DFT results

compound & functional & remark & E$_{F}$ − E$_{v}$ at the interface [eV] \\
\hline
Sb$_{3}$Hf/HfO$_{2}$ & r2SCAN with HSE06 band edges & a learned potential made the glass; doubtful & 3.68 \\